DFT results

Calculations on N on O's site in rutile SnO2 (space group P42/mnm) with DFT (r2SCAN) (remark: this charge state isn't settled) yield a nearest-neighbour distance d_NN of N (neighbour: O), charge +5 of 1.24 Å and a N displacement from the ideal lattice site, charge state +5 of 1.17 Å.
Calculations on interstitial nitrogen in cubic La2O3 (space group Ia-3, #206) with DFT (r2SCAN) yield a nearest-neighbour distance d_NN of N (neighbour: O), charge +3 of 1.28 Å, a nearest-neighbour distance d_NN of N (neighbour: O), charge +2 of 1.35 Å, a nearest-neighbour distance d_NN of N (neighbour: O), charge 0 of 1.36 Å, a nearest-neighbour distance d_NN of N (neighbour: O), charge -1 of 1.46 Å and a nearest-neighbour distance d_NN of N (neighbour: La), charge -3 of 2.32 Å.